formula; symmetry; system; theory; remark; result
W2S3Se; C2/m; -; hybrid DFT (HSE06); -; "calculated widest gap near the Fermi level 1.387 eV; calculated gap between filled and empty levels 1.387 eV"
TaHfC2; P-6m2; neutral Hf monovacancy (V_{Hf}), calculated in a cell of 32 atoms; DFT (PBE); -; "mean outward shift of the defect site's first shell of neighbours 0.026 Å; largest shift of a host atom 0.094 Å"
zinc blende SnGe (110) surface; -; hydrogen-terminated film, 10.8 Å thick; PBE+D3(BJ); -; electron affinity 3.95 eV
W2SeTe3; Pm; -; optB86b-vdW; doubtful: it includes the strain energy of another functional's geometry; energy of formation -0.18 eV per atom